gaseous GeBr4 (name: germanium tetrabromide) was studied in ωB97X-D3(BJ), where its Ge–Br interatomic distance (central atom to ligand) equals 2.263 Å, its narrowest Br–Ge–Br angle equals 109 deg and its largest angle subtended at Ge by two Br atoms equals 110 deg.